Formula; Space group; System; Functional; Remark; Result
C30H15IN9; P1; at 3 GPa; rVV10; -; net magnetization 0.00 μ_B/atom
monoclinic Cd1 Mg4 Se8 Zn3; C2, monoclinic; uniaxial [001] strain of +4.5%, laterally clamped; MACE-MPA-0 (machine-learned potential); -; "energy relative to the unstrained structure 12.30 meV/atom; uniaxial normal stress (compression negative) 3.237 GPa"
monoclinic Co1 Mn1 Ni2 Pd2; P2/m, monoclinic; uniaxial [010] strain of +1.5%, laterally clamped; r²SCAN; -; "N(E) within ~0.2 eV of EF 0.684 states/eV per atom; spin polarisation in the vicinity of the Fermi level -57.17 %; largest single-site spin moment (m_max) 3.761 Bohr magnetons; energy relative to the unstrained structure 2.334 meV/atom; uniaxial normal stress (compression negative) 3.365 GPa"
cubic Br6 Ca1 In1; Fm-3m, cubic; -; PET-MAD-S 1.6 (machine-learned potential); -; lowest optical phonon frequency at Γ (imaginary shown as negative) -26.40 cm⁻¹
rhombohedral Al1 La2 O6 Sc1; R-3, rhombohedral; -; GGA-PBEsol; -; "energy at which optical absorption first reaches 10 per micrometre 4.698 eV; power reflection coefficient at 589 nm 15.98 %; refractive index at a wavelength of 589 nm 2.332; extinction coefficient k at 589 nm 0.000; refractive index at a wavelength of 193 nm 2.552; extinction coefficient k at 193 nm 1.023"
tetragonal Ag1 Cr1 Pt2; P4/mmm, tetragonal; -; DFT-LDA; -; net magnetization 0.00 μ_B/atom
C10H4P2S2; P21/c; -; r²SCAN+D3(BJ); -; average volume per atom 11.7 Å3/atom
monoclinic ordered Sn0.5Si2.5N4; Pm, monoclinic; +2.25% shear deformation between [010] and [001]; DD-RSH-CAM; -; "power reflection coefficient at 589 nm 10.30 %; refractive index at a wavelength of 589 nm 1.945; extinction coefficient k at 589 nm 0.000; refractive index at a wavelength of 193 nm 2.342; extinction coefficient k at 193 nm 0.144"
Pb3SnS2Se2; Pmm2; +1.5% uniaxial strain along [100]; HSE; -; longest Pb–neighbour distance in the first coordination sphere 3.180 angstrom
tetragonal selenium trioxide (SeO3); P-42_1c, tetragonal; pressurized to 4 GPa; LAK; -; CBM effective mass 0.53 m₀
triclinic Na1 O4 Se1; P-1, triclinic; -; GGA-PBEsol; -; "Voigt–Reuss–Hill shear modulus 13.87 GPa; E_Hill 35.83 GPa; Poisson's ratio from the Hill-averaged bulk and shear moduli 0.292; speed of sound (longitudinal, polycrystalline) 3.846 km/s; transverse sound velocity vt of the polycrystalline aggregate 2.085 km/s"
monoclinic C2H8MgN2O4S2; P2_1/c, monoclinic; pressurized to 8 GPa; rVV10; doubtful; orientationally averaged effective hole mass (harmonic average) 3.150 m₀